Calculated properties

Compound  Symmetry  Method  Result
Pr₂ScPt₂  C2/m  r2SCAN  density 9.57 g/cm3; energy relative to the most stable decomposition products 1 meV per atom; density of states at the Fermi energy 0.78 per eV per atom
CaPbCl₆  R-3  r2SCAN+rVV10  density 3.58 g/cm3; cohesive energy E_c 3.23 eV atom⁻¹